Computed values

Within r²SCAN+rVV10, CsBiTe4 (P4/nbm) is found to have a total magnetic moment per atom of 0.00 μB per atom. Sr2ICl3 (R3m) was studied in r²SCAN+rVV10, where its total magnetic moment per atom equals 0.00 μB per atom.